DFT results

Task: estimate the PBE result for trigonal NbSi2CGe2 (P3m1, no. 156) (remark: doubtful: it includes the strain energy of another functional's geometry).
Answer: energy of formation 0.24 eV per atom

Task: estimate the SCAN result for tetragonal Al3CuNi3Fe (P4mm, no. 99) (remark: doubtful: it includes the strain energy of another functional's geometry).
Answer: energy of formation -0.45 eV per atom